Computed values

We ran r²SCAN+rVV10 on PAsO4 (space group Pnma) (-0.8% biaxial strain in the (001) plane) (remark: without LO-TO splitting) and found that its highest-frequency Γ mode without LO–TO splitting is 1259 cm⁻¹.
When SnGeSSe (space group Pmc21) is calculated with PBE0@PBE, the calculated band-gap energy is 1.7 eV.
We ran PBE on Sc2InBN4 (space group Cmmm) and found that its density ρ is 5.167 g/cm3, its average nearest-neighbor distance is 2.041 Å, its lattice constant a is 6.283 Å, its b is 9.524 Å, its c is 2.917 Å and its average B-site bond length (6 nearest neighbors) is 2.090 Å.
We ran r²SCAN on Si2GeSn (space group P-4m2) (+1% biaxial strain in the (110) plane, other dimensions held) and found that its average nearest-neighbor distance is 2.491 Å, its minimum first-shell coordination distance d_min of Sn is 2.584 Å and its maximum distance from Sn to its first-shell neighbors is 2.584 Å.
We ran r²SCAN+rVV10 on alpha-Bi2Pd (space group C2/m) (started as P-1) (remark: doubtful: it includes the strain energy of another functional's geometry) and found that its energy per atom referenced to the C2/m structure is -0.15 meV per atom.
We ran BLYP on a sheet of BiSbS3 (+1.6% biaxial strain in its plane) and found that its electron affinity (EA) is 4.9 eV.
When NiAsSe3 (space group C2/m) (-2.4% biaxial strain parallel to (001)) is calculated with rev-vdW-DF2, the maximum distance from As to its first-shell neighbors is 2.616 Å and the strain component in the direction normal to (001) is 4.353 %.
When CoNiTi2O6 (space group R3) (under uniaxial strain of +1.2% in the [0001] direction) is calculated with PET-OMat-S (machine-learned potential) (remark: not the ground state), the strain-induced change in total energy is 0.919 meV per atom and the tension-positive uniaxial stress is 2.312 GPa.